Computed values

PET-MAD-S 1.6 (machine-learned potential) predicts that the (100) face of Pd8Ta (#139) (slab thickness = 8.2 Å) has a surface formation energy of 1.90 J/m2. r²SCAN gives CuCoRhIr (#156) a bulk modulus K of 243 GPa. HLE16 predicts that NaKCsP (#164) has a m_h* (harmonic average over directions) of 1.614 m_e. r²SCAN predicts that neutral Mo_Te (3-fold site) in Mo6BaTe8 (#148) (30 atoms/cell) has an average outward movement of the atoms coordinating the defect site of 0.018 Å and a maximum host-atom displacement of 0.122 Å. HSE06 gives AgZrHf (#107) a calculated electronic band gap of 0.00 eV. r²SCAN predicts that RhCo3Y2B4C2 (#21) has a ρ_calc of 6.594 g/cm^3, a mean nearest-neighbour (NN) spacing of 1.869 Å, an a-axis length of 5.042 Å, a b lattice parameter of 10.39 Å, a c-axis length of 5.043 Å and an average distance d_avg from Rh to the 4 nearest atoms of 2.148 Å. PBEsol predicts that a (110) thin film of Co2Fe3Mn2 (ca. 11 Å thick, in the ordered crystal's own setting, outermost Co sites occupied by Pd) has a total magnetic moment per atom of 1.70 μ_B/atom. r²SCAN gives AlAuNiZr (#164) a density of states within about 0.2 eV of the Fermi energy of 0.461 states/eV per atom. PBEsol gives a (100) thin film of Cu2YbSi2 (slab thickness of about 8 Å) an a-axis length of 3.924 Å, a b lattice parameter of 9.847 Å, a mean nearest-neighbour (NN) spacing of 2.450 Å and a vertical height h between the lowest and highest atoms of 6.189 Å. HSE06 predicts that Sr_K (site 4 of 4) in SnK4O4 (#2) (1/16 substitution) has a calculated max. energy gap near E_F of 3.656 eV and a calculated HOMO-LUMO energy gap ΔE_HL of 0.000 eV. SevenNet-0+D3(BJ) (machine-learned potential) predicts that YBaNO (#29) has a bulk modulus K of 67 GPa. HSE06 predicts that the (11-20) surface of TlCrVI6 (P312) (3.5 Å film) (remark: doubtful: a label or description may not fit the structure that was computed) has an electron affinity χ of 3.91 eV. LDA gives the (101) surface of Ti3Ru2 (P4/mmm) (9.0 Å film) a workfunction of 3.45 eV. PBEsol predicts that the (0001) face of Cu5Ag2 (#166) (slab thickness = 14.8 Å) (remark: doubtful) has a workfunction of 4.67 eV. r²SCAN predicts that In6Cu4IrCo (#12) (remark: doubtful: the cell and its end members may not have kept one structure) has a mixing energy relative to CoCu2In3 and IrCu2In3 in the P-3m1 structure of 0.552 meV/atom. SCAN gives Pb3SnO8 (#6) (remark: doubtful: it includes the strain energy of another functional's geometry) a mixing energy relative to PbO2 and SnO2 in the Pnma structure of 12.24 meV/atom. optB86b-vdW predicts that a neutral S vacancy (site 2 of 3) in HfSn3S7Se (R3m) (24-atom cell, from the pure elements) (remark: doubtful: it includes the strain energy of another functional's geometry) has a formation energy E_f of 1.48 eV. PBEsol gives SrRuGa (P4/nmm) a C33 of 42.07 GPa, a C44 of 14.07 GPa, an isotropic Poisson ratio (VRH) of 0.276, a longitudinal sound velocity v_l (polycrystalline) of 3.477 km s⁻¹, a transverse acoustic velocity v_T in polycrystalline form of 1.935 km s⁻¹ and an elastic Debye temperature θ_D of 225.2 K. PBEsol gives O substituting for N in a sheet of HfNAt (1 in 8) (remark: doubtful) an energy of substitution of -1.60 eV. PET-OMAD-S (machine-learned potential) gives Zn2Cd2MgS5 (#44) an average volume per atom of 22.0 Å³ per atom. r²SCAN gives PbGeO4 (#30) a bulk modulus K of 159 GPa. LDA predicts that the (110) face of BiAgMg (#216) (slab thickness = 7.0 Å) (remark: doubtful: it includes the strain energy of another functional's geometry) has a surface formation energy of 0.70 J/m2. HSE06 predicts that Ge substituting for Al in YIrAl4Si2 (P4/mmm) (1 in 16) has a density of states within about 0.4 eV of the Fermi energy of 0.230 states/eV per atom. HISS predicts that the (110) face of NiHf2C (#63) (slab thickness = 16.4 Å) (remark: doubtful: it includes the strain energy of another functional's geometry) has a surface formation energy of 2.85 J/m2.